Calculated properties

[r²SCAN+rVV10] amorphous InGaZnO4 surface with 6.9 OH groups per nm², band of the O-H stretch of hydrogen-bonded OH bonded to Mo (one mode per cell) at the reacting site after the step O-MoO2Cl* + H2O → O-MoO2(OH)* + HCl (earlier: MoO2Cl2 binds at O-H and loses Cl as HCl), A_cell = 1.2 nm² (remark: not checked against measurements; one small patch, and a learned potential made the glass; the product may have lower forms): IR band intensity per simulation cell (electric field along the surface normal) = 78 km/mol
[DFT (PBEsol)] (0001)-oriented β-Si3N4 with 6.0 NH2 and 6.0 NH surface species per nm², band of the twist of NH2 bonded to Hf and Si (mixed with the rock of NH2 bonded to Hf and Si; the lower in wavenumber of 2 such; one mode per cell) at the reacting site before the step N-H* + N-Hf(NH2)3* → (N)2Hf(NH2)2* + NH3 (earlier: HfCl4 binds at N-H and loses Cl as HCl, then NH3 replaces the grafted group's Cl with NH2, releasing HCl (three times)), A_cell = 1.5 nm² (remark: not checked against measurements): IR band intensity per simulation cell (electric field along the surface normal) = 14 km/mol
[DFT (PBEsol)] α-cristobalite SiO2(101) with 4.9 single silanols per nm², band of the bend of SH bonded to Mo (one mode per cell) at the reacting site after the step O-MoOCl3* + H2S → O-MoOCl2(SH)* + HCl (earlier: MoOCl4 binds at O-H and loses Cl as HCl), 1.6 nm² cell (remark: not checked against measurements; the product may have lower forms; less sure, as it couples to atoms that were held; rough, from few k-points): infrared intensity per cell, sum of the two in-plane polarizations = 23 km/mol
[DFT (PBEsol)] otherwise H-covered Si(001)-2×1, band of the wag of BH2 bonded to two Si (one mode per cell) at the reacting site after the step BH3(g) → BH2* + H* (at neighbouring atoms of two dimers in one row (bare Si and bare Si)), 2.4 nm² cell (remark: not checked against measurements; the product may have lower forms; rough, from few k-points): infrared intensity per cell, sum of the two in-plane polarizations = 51 km/mol
[DFT (PBEsol)] clean Mo(110), band of the rock of CH3 bonded to C (mixed with the wag of CH2 bonded to C and three Mo; C-C stretch of CH3 bonded to C; the higher in wavenumber of 2 such; one mode per cell) at the reacting site before the step Et* → CH2=CH2* + H* (earlier: Et is adsorbed alone), A_cell = 1.1 nm² (remark: not checked against measurements): IR band intensity per simulation cell (electric field along the surface normal) = 0.1 km/mol